{"formula": "SrLaNi2Sn4", "sg": "Amm2", "xc": "r²SCAN", "cell volume per atom [A^3/atom]": 23.9}
{"formula": "CaLuO(BO3)", "sg": "Pnma", "xc": "r²SCAN", "cell volume per atom [A^3/atom]": 12.3}
{"formula": "KSbBrF3", "sg": "P-1", "xc": "r²SCAN", "cell volume per atom [A^3/atom]": 20.8}
{"formula": "AgAu4Zn7", "sg": "P-1", "xc": "r²SCAN", "cell volume per atom [A^3/atom]": 16.2}
{"formula": "Ni7As", "sg": "Fm-3m", "xc": "r²SCAN", "cell volume per atom [A^3/atom]": 10.9}
{"formula": "Rb2KUS4", "sg": "P2/m", "xc": "r²SCAN+rVV10", "cell volume per atom [A^3/atom]": 29.7}
{"formula": "C24H20FeN10O2", "sg": "P-1", "xc": "r²SCAN+rVV10", "cell volume per atom [A^3/atom]": 10.2}
{"formula": "Li2PbTeO6", "sg": "R3", "xc": "r²SCAN", "cell volume per atom [A^3/atom]": 10.9}
{"formula": "Ag3AuZn3", "sg": "Cmmm", "xc": "r²SCAN", "cell volume per atom [A^3/atom]": 16.8}
{"formula": "LiMg2ScSe4", "sg": "P2/m", "xc": "r²SCAN", "cell volume per atom [A^3/atom]": 20.4}
{"formula": "ZrTa3Si2", "sg": "Fmm2", "xc": "r²SCAN", "cell volume per atom [A^3/atom]": 16.7}
{"formula": "AgPd2F6", "sg": "P4_2/mnm", "xc": "r²SCAN", "cell volume per atom [A^3/atom]": 14.2}
{"formula": "Mg7Sb", "sg": "Fm-3m", "xc": "r²SCAN", "cell volume per atom [A^3/atom]": 22.6}
{"formula": "NaPtCl5", "sg": "C2/c", "xc": "r²SCAN+rVV10", "cell volume per atom [A^3/atom]": 23.3}
{"formula": "LaPt2Zn4", "sg": "P42/mnm", "xc": "r²SCAN", "cell volume per atom [A^3/atom]": 17.6}
{"formula": "Ti2Cr2C3", "sg": "C2/m", "xc": "r²SCAN", "cell volume per atom [A^3/atom]": 10.5}
{"formula": "KAuPaTe3", "sg": "Cmcm", "xc": "r²SCAN+rVV10", "cell volume per atom [A^3/atom]": 32.4}
{"formula": "KTlRuO4", "sg": "P-1", "xc": "r²SCAN+rVV10", "cell volume per atom [A^3/atom]": 16.5}
{"formula": "SrPd2Ga3", "sg": "Cmcm", "xc": "r²SCAN", "cell volume per atom [A^3/atom]": 19.2}
{"formula": "Sc5Mg2Pd2Pt", "sg": "P4/mbm", "xc": "r²SCAN", "cell volume per atom [A^3/atom]": 20.9}
{"formula": "Y3Zr3IrTe2", "sg": "P-62m", "xc": "r²SCAN", "cell volume per atom [A^3/atom]": 24.5}
{"formula": "CaLaN4", "sg": "C2", "xc": "r²SCAN", "cell volume per atom [A^3/atom]": 13.9}
{"formula": "Rb3SbH2", "sg": "P-1", "xc": "r²SCAN+rVV10", "cell volume per atom [A^3/atom]": 32.0}
{"formula": "FrBe2F5", "sg": "C2", "xc": "r²SCAN", "cell volume per atom [A^3/atom]": 16.3}